When La3Mg2Al (space group #164) is calculated with DFT (r2SCAN), the worst-axis resistivity scaling figure of merit ρ0 × λ is 20.2 ×10⁻¹⁶ Ω m².

We ran DFT (r2SCAN) on Sr2MgPd2 (space group #43) and found that its atomic volume is 25.9 Å^3/atom.

When rock-salt ScAs (space group Fm-3m) is calculated with DFT (r2SCAN), the DOS at EF is 0.11 per eV per atom.

When Mg2Ni6BC (space group Fm-3m) is calculated with DFT (r2SCAN), the unscreened plasma frequency is 3.36 eV, the square root of the mean-square Fermi velocity is 2.27 ×10⁵ m/s, the figure of merit ρ0λ is 13.3 ×10⁻¹⁶ Ω m² and the spin polarization of the current is 25 %.

When K3NbBr2Cl6 (space group #12) is calculated with r²SCAN+rVV10, the normalized first moment of the occupied Cl 3p projected density of states about the VBM is -2.87 eV.

When La8As3Te4S (space group R-3m) is calculated with r²SCAN+rVV10 (remark: metallic, and in good metals electrons carry most of the heat), the K/μ is 1.81, the compressional wave velocity is 4.29 km/s, the transverse wave speed cT is 2.42 km/s, the average sound velocity is 2.69 km/s, the θD is 255 K and the κL,min is 0.51 W m⁻¹ K⁻¹.

When MoO2(TeO3) (space group #14) is calculated with r²SCAN+rVV10, the in-plane electron effective mass is 2.2 m₀, the density-of-states mass of conduction electrons is 6.3 m₀, the effective density of states in the conduction band at room temperature is 3.9e+20 cm^-3, the splitting between the lowest and second-lowest conduction bands is 0.00 eV, the effective mass (holes) is 2.1 m₀ and the hole mass mh along the layers is 2.5 m₀.

We ran hybrid DFT (HSE06) on VSb4O12 (space group P1) and found that its largest magnitude of the magnetisation integrated over one V-centred atomic sphere is 0.77 μB.